Task: estimate the PET-OMat-S (machine-learned potential) result for Sn$_3$CdSe$_4$ (space group P4/mmm, No. 123).
Answer: volume 26.8 Å3/atom

Q: What does DFT (LDA) give for L12 AlPt$_3$?
A: The volume is 14.3 Å3/atom.

Task: estimate the DFT (LDA) result for CdAuNiSr (space group R3m, No. 160) ((11-20) plane strained biaxially by +3%).
Answer: volume 22.5 Å3/atom

Task: estimate the DFT-PBEsol result for Si$_3$P$_4$ (space group P31c, No. 159).
Answer: volume 19.9 Å3/atom